{"compound": "Cu2SiS3", "space_group": "No. 36", "system": "(100) face, 10.8-Å-thick slab", "method": "HSEsol", "ionization potential [eV]": 6.00}